Calculated properties

At the DFT-HSE06 level, Ca2LaTaO6 (R-3) shows a calculated VBM–CBM gap of 5.1 eV.